First-principles data

Formula	Space group	System	Method	Remark	Electron affinity [eV]
CrIn3F6	R-3	(11-20) face, outermost layer In, subsurface In, 4 F, In and F, from the bulk band edges	HSE06 hybrid DFT	-	2.44
CdZnO2	Pna21	(110) surface, ending in CdO over CdO, from the bulk band edges	r2SCAN meta-GGA	-	5.09
SmK2P2S7	C2	(001) face, outermost layer K, subsurface S, from the bulk band edges	r2SCAN+rVV10	4f levels left out	2.42
BeZn4S5	I-4m2	(1110) face, outermost layer BeZn4S5, subsurface BeZn4S5, from the bulk band edges	r2SCAN meta-GGA	-	3.20